Calculated properties

NbHf2Sb2 (I4/mmm)
functional: r2SCAN
net magnetic moment: 0.00 μB/atom

Zn2PCl (P2_12_12_1)
functional: HSE06
computed band gap: 3.18 eV

Ir3Re (P6_3/mmc)
functional: r2SCAN
shear modulus: 173 GPa
Young's modulus: 454 GPa

Hf2Nb3BeGeSi2 (Pnma)
functional: PBEsol
bulk modulus: 178 GPa

W3Ca2O8 (Cm)
functional: r2SCAN+U, an upper bound
depth of the polar well: 70.6 meV per atom
barrier to reversing the polarisation: 70.6 meV per atom

B2 GaNi, compare: structure
functional: RPBE against the same structure relaxed again
energy in RPBE above the lower structure in its try's report: 54 meV per atom

Ta3GaSe6 (0001) surface (P6_322), slab: large
functional: r2SCAN
adsorption energy of OH by r2SCAN: 0.00 eV

Os2Si3 (Pbcn)
functional: r2SCAN
formation energy: -0.45 eV/atom
observed: formation enthalpy = -49.5 kcal/mol (298 K)

WCa2SrO6 (R3)
functional: HSE06
electronic permittivity: 3.67
lowest optical vibration at Γ: 128 cm⁻¹
highest vibration at Γ, with the longitudinal shift: 830 cm⁻¹

AlHf3N (Cmcm)
functional: r2SCAN
energy of the cheapest swap of two unlike atoms: 3.53 eV

BaBi2O6 (P-31m), (0001) surface
functional: r2SCAN
surface energy: 0.68 J/m2

Sn9Mg7F48 (R-3)
functional: r2SCAN
computed band gap: 3.17 eV

Na15AgC8N16 (Cm)
functional: r2SCAN
bulk modulus: 48 GPa

ErCl2 (F-43m)
functional: r2SCAN+D4
volume: 24.5 Å³/atom

PdNi2Co3 (C2/m)
functional: r2SCAN
largest atomic moment: 1.99 μB
magnetisation: 1.26 T
size of the spin polarisation at Fermi level: 63 %
lead of parallel spins over the best other order: 15.7 meV per magnetic atom

ZrAsP (P4/nmm)
functional: a learned potential, on slabs that it relaxed and DFT didn't
mean surface energy of the equilibrium shape, from slabs that a learned potential relaxed and DFT didn't: 1.33 J/m²
share of the equilibrium shape on its main form of face, from slabs that a learned potential relaxed and DFT didn't: 47 %
flatness of the equilibrium shape, from slabs that a learned potential relaxed and DFT didn't: 1.25
elongation of the equilibrium shape, from slabs that a learned potential relaxed and DFT didn't: 1
sphericity of the equilibrium shape, from slabs that a learned potential relaxed and DFT didn't: 0.93

Ca7Ge2S6 (R-3m)
functional: HSE06
computed band gap: 1.34 eV

FeB3 (P-6m2)
functional: r2SCAN
shear modulus: 192 GPa
Young's modulus: 452 GPa

type-VIII clathrate Sn
functional: r2SCAN+rVV10
density: 5.16 g/cm³
energy above competing phases: 96 meV/atom
cohesive energy: 3.37 eV/atom
observed: Sn (I41/amd): cohesive energy = 301.3 kJ/mol, or 3.123 eV per atom (0 K); Sn (β (white, body-centred tetragonal), I41/amd): density = 7.29 g/cm³

Cu28Zn12Ga11 (R3m)
functional: r2SCAN
formation energy: -0.09 eV/atom

Ga3In2Na5O10 (I-4)
functional: HSE06
computed band gap with spin-orbit coupling: 3.71 eV

GaCsS2-mC16
functional: r2SCAN
net magnetic moment: 0.00 μB/atom

Al4La4BaLi10SiO20 (Cm), site: La1
functional: r2SCAN+U, at the excited state's structure
depth of Ce³⁺'s 5d level below the conduction band: 1.08 eV

HfTi2C3 (P-3m1), (10-12) surface
functional: r2SCAN
remark: on (10−12), with the saddle 0.04 eV below the gas
barrier to splitting gaseous NH3 in r2SCAN: 0.00 eV